Computed values

reaction Al(C2H5)2Br* → Al(C2H5)2* + Br* on Al-terminated D023-ZrAl3(110)
functional: rev-vdW-DF2
remark: a reactant or product has no intact minimum
Al-Br distance in the transition state (breaking bond): 3.02 Å
magnitude of the transition state's imaginary frequency (rigid slab): 34 cm-1
net Bader charge on the adsorbate in the transition state: -1.15 e
zero-point correction to the forward barrier: 0.00 eV